Simulation summary

| compound | space group | theory | result |
|---|---|---|---|
| CaAu$_{2}$In | Fm$\bar{3}$m | DFT-r2SCAN | intraband plasma frequency 6.97 eV; rms band velocity at the Fermi level 10.6 ×10⁵ m/s; ρ·λ 11.1 ×10⁻¹⁶ Ω m² |
| RbLiZnBr4 | P21/m | r2SCAN+rVV10 | VB1–VB2 splitting 0.32 eV |
| KLu(SeO$_{4}$)$_{2}$ | R$\bar{3}$ | DFT-r2SCAN | 4p orbital population per Se atom (occupied states) 1.4; mean energy of the filled selenium 4p states measured from the valence band edge -5.17 eV; 2p orbital population per O atom (occupied states) 4.9; mean energy of the filled oxygen 2p states measured from the valence band edge -1.97 eV |
| CaRh$_{2}$In | Fm$\bar{3}$m | DFT-r2SCAN | Re ε$_{r}$ at 633 nm wavelength 0.16; dielectric loss factor ε″ at 633 nm wavelength 18 |
| CaBi2F8 | I4/mmm | DFT-r2SCAN | B/G 2.76; longitudinal sound velocity 4.12 km s⁻¹; sound velocity v$_{T}$ (shear mode) 2.04 km s⁻¹; Debye sound velocity v$_{D}$ 2.29 km s⁻¹; characteristic Debye temperature Θ 272 K; lower limit of lattice thermal conductivity 0.73 W/mK |
| Ca$_{2}$Zn$_{2}$Al$_{3}$ | C2/m | DFT-r2SCAN | L* value 83; a* value 0.00; CIELAB b* (+ yellow, − blue) 1; chroma (C*$_{ab}$) 1 |
| Li$_{2}$SnTeO$_{6}$ | Pnn2 | DFT-r2SCAN | ⟨q$_{Bader}$⟩(Li) 0.91 e; ⟨q$_{Bader}$⟩(Sn) 2.59 e; ⟨q$_{Bader}$⟩(Te) 3.44 e; ⟨q$_{Bader}$⟩(O) -1.31 e |
| RbTlMgF$_{4}$ | I4mm | DFT-HSE06 | theoretical E$_{g}$ (direct) 5.35 eV; theoretical band gap including spin-orbit coupling 5.07 eV; theoretical SOC-corrected minimum direct gap 5.07 eV |
| LaNi$_{3}$Ga$_{2}$ | P6/mmm | DFT-r2SCAN | La-5d N(E$_{F}$) per eV per La atom 0.74; La-4f N(E$_{F}$) per eV per La atom 0.052; Ni-3d N(E$_{F}$) per eV per Ni atom 0.48; Ga-4s N(E$_{F}$) per eV per Ga atom 0.040; Ga-4p N(E$_{F}$) per eV per Ga atom 0.26 |
| Pd2ZnAl4 | P4/mmm | DFT-r2SCAN | Pd-4d N(E$_{F}$) per eV per Pd atom 0.10; Zn-3d N(E$_{F}$) per eV per Zn atom 0.011; Al-3p N(E$_{F}$) per eV per Al atom 0.26 |
| Mg$_{2}$AsH | P2$_{1}$/m | DFT-r2SCAN | mean Mg Bader volume 7.2 Å³; mean As Bader volume 50.7 Å³; mean H Bader volume 19.2 Å³ |
| Ce$_{3}$PN$_{5}$ | I4/mcm | DFT-r2SCAN | minimum P–N interatomic distance 1.65 Å; minimum Ce–N interatomic distance 2.41 Å |
| La$_{3}$BiSe$_{2}$ | P$\bar{3}$m1 | DFT-HSE06 | theoretical energy gap 0.00 eV |
| TlCoPaS$_{3}$ | Cmcm | DFT-r2SCAN | mean Tl Bader volume 29.6 Å³; mean Co Bader volume 12.9 Å³; mean Pa Bader volume 19.0 Å³; mean S Bader volume 26.3 Å³ |
| Fr$_{2}$Mn$_{3}$Cl$_{8}$ | C2/m | r2SCAN+U+rVV10 | m*$_{h}$,∥c 6.7 m0 |
| Ba$_{3}$PBr$_{2}$ | Fddd | r2SCAN+rVV10 | mean Ba Bader volume 30.2 Å³; mean P Bader volume 42.8 Å³; mean Br Bader volume 40.6 Å³ |
| calcium thiosilicate | Fddd | r2SCAN shifted to the HSE06 gap | refractive index along the a axis at 589 nm 2.16; b-axis refractive index at 589 nm 2.17; refractive index along the c axis at 589 nm 2.15 |
| ordered MnTe$_{0.5}$Se$_{1.5}$ | P$\bar{3}$m1 | r2SCAN+rVV10 | μ_0M_s 0.54 T; P(E$_{F}$) 75 % |
| AcBiTiO6 | P-31c | DFT-HSE06 | theoretical E$_{g}$ (direct) 3.34 eV; theoretical band gap including spin-orbit coupling 3.31 eV; theoretical SOC-corrected minimum direct gap 3.31 eV |
| Pd$_{3}$BiSb$_{2}$ | Cmcm | DFT-r2SCAN | interband contribution to ε$_{2}$ at 0.5 eV 87; interband contribution to ε$_{2}$ at 0.75 eV 63; interband contribution to ε$_{2}$ at 1 eV 45; interband contribution to ε$_{2}$ at 1.25 eV 35; interband contribution to ε$_{2}$ at 1.5 eV 27; interband contribution to ε$_{2}$ at 2 eV 12 |
| La2Pd3Zn6 | P-62m | DFT-r2SCAN | K$_{0}$ 82 GPa |
| Fe$_{2}$Ni | C2/m | DFT-r2SCAN | theoretical energy gap 0.00 eV |
| LaMg2MnH8 | P-3m1 | DFT-r2SCAN | abs(C$_{Q}$) for Mg 2.86 MHz; highest pure quadrupole resonance frequency of magnesium 0.857 MHz; EFG tensor eigenvalue V$_{zz}$ for Mn 0.30 ×10²¹ V/m²; electric field gradient asymmetry η at the manganese nucleus 0.00; abs(C$_{Q}$) for Mn 2.41 MHz; highest pure quadrupole resonance frequency of manganese 0.722 MHz |
| RaGdCuTe3 | Cmcm | r2SCAN+rVV10 | EFG tensor eigenvalue V$_{zz}$ for Cu -0.67 ×10²¹ V/m²; electric field gradient asymmetry η at the copper nucleus 0.39; abs(C$_{Q}$) for Cu 3.57 MHz; highest pure quadrupole resonance frequency of copper 1.83 MHz |